Simulation summary

crystal	space group	case	method	remark	result
monoclinic ZrO2	-	substitutional boron on the zirconium site (BZr), q = -1, B relaxed off-site to a vacancy–interstitial-like geometry, no electron–phonon scattering, isotropic average	r2SCAN + T-matrix and Boltzmann transport	this method missed its lab check on dopants that give free carriers; the defect's scattering is probably a little low; the host's anharmonic force constants fit less well than usual	threshold defect concentration (lowering the lattice thermal conductivity at 300 K by 10%) 3.5e+19 cm⁻³; threshold defect concentration (lowering the lattice thermal conductivity at 300 K by 50%) 5e+20 cm⁻³
reaction MoH2Cp2(g) + 20/3 O3(g) → Mo(s) + 10 CO2(g) + 6 H2(g)	-	-	rev-vdW-DF2	this method missed its lab check, putting depositions too far uphill	electronic reaction energy -49.22 eV; reaction free energy with each gas at 1 bar (200 °C) -54.81 eV; reaction free energy with each gas at 1 bar (300 °C) -55.86 eV; reaction free energy with each gas at 1 bar (400 °C) -56.91 eV
3C-SiC	-	substitutional boron on the silicon site (BSi), charge state -1, free-carrier scattering neglected, defect concentration 1 × 10²⁰ cm⁻³	HSE06 (partly with r2SCAN force constants) + T-matrix and Boltzmann transport	the same calculation in r2SCAN missed its lab check on dopants that give free carriers; the defect's scattering is probably a little low	lattice thermal conductivity at 300 K (with only the defect's force-constant change) 476 W/(m K)
single Ti atom on freestanding pristine monolayer 1H-NbS2	-	-	r2SCAN+rVV10 on rev-vdW-DF2 geometries	this method missed its lab check; noisy, as this method makes the sheet falsely magnetic	binding energy (at its deepest site, against the free atom, positive if bound) 6.16 eV; energy relative to the free atom (at the transition state for passing through) -2.70 eV
Hf(NEtMe)4 adsorbed on amorphous SiO2 with 2.1 OSiMe3 and 2.1 OH per nm²	-	non-dissociative adsorption, θ = 0.69 nm⁻²	r2SCAN+rVV10	one small patch, and a learned potential made the glass; the surface is metastable, as it has a lower form	shortest nonbonded distance from adsorbate H to surface C 2.65 Å
GaN(0001) with 0.75 ML OH and 0.25 ML H2O on the top-layer Ga atoms	-	band of the Ga-O stretch of OH2 bonded to Ga (mixed with the torsion of OH bonded to Ga; 3 modes per cell), 1.0 nm² supercell	PBEsol	not checked against measurements; the slab has an unscreened polarization field	infrared intensity (per cell, field normal to the surface) 3.3 km/mol
the reaction Mo(NH2)(CO)3* → Mo(CO)3* + NH2* on Mo/N-terminated β-Mo2N(001)	-	-	optB88-vdW//rev-vdW-DF2	this method puts whole depositions too far uphill	reaction energy (each species adsorbed separately) 0.25 eV
interstitial O in a stack of amorphous HfO2 between TiN(111) electrodes with 5.2 more O per nm²	-	2.5 Å inside the electrode from interface 1, 8.6×10¹³ per cm²	PBEsol	one site in one model; only metastable here	Bader charge of the O atom -1.16 e
gaseous Fe(CO)	-	name: carbonyliron	ωB97M-V//ωB97X-D3(BJ)	not checked against measurements; a ground state's spin is unsure; spin-contaminated; the neutral has a lower form	vertical electron affinity 0.90 eV; adiabatic electron affinity 0.97 eV
reduced-density amorphous InGaZnO4 (ρ = 5.53 g cm⁻³)	-	In atom (with a share of the trapped electrons; neighbours O at 2.18, 2.23, 2.28 and 2.38 Å; nearest metal Zn at 2.57 Å; 1.72 Å from the defect) at an O vacancy holding one H (charge -1; as H on metal; the missing O was bonded to 3 In and 1 Zn; nearest metals In at 1.7 Å, Zn at 2.0 Å, In at 2.5 Å, In at 2.7 Å and In at 2.8 Å)	r2SCAN ΔSCF	not checked against measurements; a learned potential made the glass; it may ionize in a larger cell; metals trap two of the electrons, and in HSE06 such forms are almost never as stable as charge +1; without the cell's charged background, about 0.2 eV higher per unit of positive charge	core-level In 3d binding-energy shift (relative to its element's mean in the defect-free film) -0.63 eV
breakdown of CHCCHCHCCHC already adsorbed on ruthenium (10-11) into CCHCHCCHC* and CH*	-	-	rev-vdW-DF2	not checked against measurements	reaction energy (each species adsorbed separately) -1.29 eV
CdTe	F-43m, No. 216	undissociated 60° dislocation, Burgers vector 1/2⟨110⟩, line along ⟨110⟩, glide plane (111), core structure: glide set, with a 5/7 ring and a single period, dipole array with cores 22 Å apart	r2SCAN	not checked against measurements	smallest bond angle (at the Te core) 83 degrees; largest bond angle (at the Te core) 134 degrees; lowest change in an atom's Voronoi volume from the bulk (at the Te core) -5.6 %; highest change in an atom's Voronoi volume from the bulk (at the Te core) 9.8 %